Calculated properties

[r2SCAN on HSE06 geometries] wurtzite AlN, Y substituting for Al paired with H at an interstitial site (Y_Al–H_i), charge 0, spin 1/2, about Cs symmetry, nucleus: Al with 4 N at 1.85 to 1.93 Å and 1 H at 2.00 Å, 2.0 Å from the atom with the most spin, mean of 2 alike (remark: this charge is never the stable one; the isotropic part lacks core polarization): isotropic ²⁷Al HFCC = -7.26 MHz, b(²⁷Al) = (A_∥ − A_iso)/2 = 0.64 MHz
[r2SCAN on HSE06 geometries] sapphire (Al2O3), Cr substituting for Al (CrAl), charge -2, spin 5/2, about C3 symmetry, nucleus: Al with 6 O at 1.78 to 2.00 Å, 3.85 Å from the atom with the most spin, mean of 3 alike (remark: the isotropic part lacks core polarization): isotropic ²⁷Al HFCC = 1.65 MHz, b(²⁷Al) = (A_∥ − A_iso)/2 = 0.33 MHz